TaVSi [P4/nmm, No. 129]
functional: r²SCAN
near-Fermi-level density of states (DOS, window half-width ≈ 0.4 eV): 0.517 states/eV per atom

In3Ga2AlAs6 [Pm], Bi substituting for As (site 4 of 6), 1 in 24
functional: HSE03+SOC
calculated gap between the highest occupied and lowest unoccupied levels: 0.146 eV